Task: estimate the TASK result for an In vacancy near the interface of HfO2 on an In-terminated InAs(001) surface (6.7 Å into the InAs from interface 2, the lower cation-terminated (001) face of InAs against HfO2, at a site bonded to 4 As) (remark: one site in one model; one charge is only metastable; the defect moves or rebonds away from this site; the same calculation in HSE06 missed its lab check).
Answer: transition level above valence band of InAs (+3/+1) -0.17 eV, transition level above valence band of InAs (+2/+1) -0.62 eV and transition level above valence band of InAs (+1/0) 0.74 eV